{"compound": "BaSrAs4", "space_group": "Pm", "system": "at 600 K", "method": "r²SCAN+rVV10", "frequency below which heat is carried in 100 nm grains (50%) [cm-1]": 52, "frequency below which heat is carried in 100 nm grains (90%) [cm-1]": 106}
{"compound": "Ge1 S4 Te4 V4", "space_group": "#216", "method": "r2SCAN", "energy above hull [meV/atom]": 68, "cohesive energy [eV/atom]": 4.11, "density [g/cm³]": 4.86, "formation energy with spin-orbit coupling [eV/atom]": -0.767}
{"compound": "O6 Ti1 V2", "space_group": "#8", "system": "temp. 300 K", "method": "r²SCAN+U", "lattice thermal conductivity within one 100 nm grain (a) [W/(m K)]": 3.7, "lattice thermal conductivity within one 100 nm grain (b) [W/(m K)]": 6.7, "lattice thermal conductivity within one 100 nm grain (c) [W/(m K)]": 5.4}
{"compound": "molybdomenite (PbSeO₃)", "method": "r2SCAN", "formation energy [eV/atom]": -1.12, "expt.": "formation enthalpy = -537.6 kJ/mol (monoclinic, 298 K)"}
{"compound": "Hf1 Mg1 N2", "space_group": "#141", "system": "temp. 600 K", "method": "r2SCAN", "lattice thermal conductivity (a) [W/(m K)]": 6.9, "lattice thermal conductivity (b) [W/(m K)]": 6.9, "lattice thermal conductivity (c) [W/(m K)]": 6.3}
{"compound": "double perovskite Sr₂MgMoO₆", "space_group": "#14", "method": "r2SCAN", "remark": "without LO-TO splitting", "highest zone-center phonon [cm-1]": 821}
{"compound": "Ge7 Si25", "space_group": "#1", "system": "n-type conduction", "method": "HSE06 + spin-orbit coupling", "Seebeck coefficient at 600 K (doping 1e+18 per cm³) [μV/K]": -588, "Seebeck coefficient at 600 K (doping 1e+19 per cm³) [μV/K]": -390, "Seebeck coefficient at 600 K (doping 1e+20 per cm³) [μV/K]": -202, "Seebeck coefficient at 600 K (doping 1e+21 per cm³) [μV/K]": -68}
{"compound": "Ba3 Ca1 Se4", "space_group": "#65", "method": "r²SCAN+rVV10 and r²SCAN", "hole Frohlich coupling": 2.69, "hole polaron binding [meV]": 64, "hole polaron mass [m_e]": 1.3, "mean longitudinal polar phonon [meV]": 23}
{"compound": "Fe2P-type Pt₂Ge", "system": "n-type conduction", "method": "r²SCAN + spin-orbit coupling", "remark": "The undoped crystal's own electrons and holes change the coefficient by 10 μV/K or more up to 10²¹ per cm³ at 300 K, up to 10²¹ at 600 K and up to 10²¹ at 900 K, and the second set's often at heavier doping and lower temperature too. Those values, of which some even have their sign reversed, hang on the overlap, and on giving electrons and holes the same relaxation time. HSE06 gives these bands no gap", "Seebeck coefficient at 300 K (doping 1e+18 per cm³) [μV/K]": 3, "Seebeck coefficient at 300 K (doping 1e+19 per cm³) [μV/K]": 3, "Seebeck coefficient at 300 K (doping 1e+20 per cm³) [μV/K]": 3, "Seebeck coefficient at 300 K (doping 1e+21 per cm³) [μV/K]": 3}
{"compound": "AgRu(SO4)2", "space_group": "C2/m", "method": "r2SCAN", "formation energy [eV/atom]": -1.16}
{"compound": "O1 P1 Y1 Zn1", "space_group": "#166", "method": "r2SCAN", "mean phonon frequency (Y) [cm-1]": 172, "mean phonon frequency (Zn) [cm-1]": 147, "mean phonon frequency (P) [cm-1]": 287, "mean phonon frequency (O) [cm-1]": 386}
{"compound": "Mg1 Te1", "space_group": "#166", "method": "r²SCAN+rVV10", "mean on site force constant (Mg) [N/m]": 79, "mean on site force constant (Te) [N/m]": 88}
{"compound": "M'-YTaO₄", "space_group": "#13", "system": "n-type conduction", "method": "HSE06 + spin-orbit coupling", "Seebeck coefficient at 600 K (doping 1e+18 per cm³) [μV/K]": -718, "Seebeck coefficient at 600 K (doping 1e+19 per cm³) [μV/K]": -520, "Seebeck coefficient at 600 K (doping 1e+20 per cm³) [μV/K]": -324, "Seebeck coefficient at 600 K (doping 1e+21 per cm³) [μV/K]": -144}
{"compound": "O8 Sr2 Zr3", "space_group": "#12", "system": "n-type conduction", "method": "HSE06 + spin-orbit coupling", "Seebeck coefficient at 600 K (doping 1e+18 per cm³) [μV/K]": -638, "Seebeck coefficient at 600 K (doping 1e+19 per cm³) [μV/K]": -441, "Seebeck coefficient at 600 K (doping 1e+20 per cm³) [μV/K]": -249, "Seebeck coefficient at 600 K (doping 1e+21 per cm³) [μV/K]": -101}
{"compound": "full-Heusler Ba₂AuSb", "system": "n-type conduction", "method": "HSE06 + spin-orbit coupling", "Seebeck coefficient at 900 K (doping 1e+18 per cm³) [μV/K]": -416, "Seebeck coefficient at 900 K (doping 1e+19 per cm³) [μV/K]": -438, "Seebeck coefficient at 900 K (doping 1e+20 per cm³) [μV/K]": -251, "Seebeck coefficient at 900 K (doping 1e+21 per cm³) [μV/K]": -98}
{"compound": "monoclinic La₂Ti₂O₇", "system": "n-type conduction", "method": "HSE06 + spin-orbit coupling", "Seebeck coefficient at 300 K (doping 1e+18 per cm³) [μV/K]": -574, "Seebeck coefficient at 300 K (doping 1e+19 per cm³) [μV/K]": -376, "Seebeck coefficient at 300 K (doping 1e+20 per cm³) [μV/K]": -184, "Seebeck coefficient at 300 K (doping 1e+21 per cm³) [μV/K]": -58}